Simulation summary

Compound	Case	Functional	Remark	(+2/0) charge transition level above the VBM of amorphous ZrO2 [eV]
an O vacancy near the interface of amorphous ZrO2 on amorphous Al2O3	1.9 Å into the amorphous Al2O3 from interface 1, at a site bonded to 3 Al	TASK	one site in one model; includes a wider rearrangement of the stack; not converged with the cell's size; a lower structure may be missing; the same calculation in HSE06 missed its lab check	4.03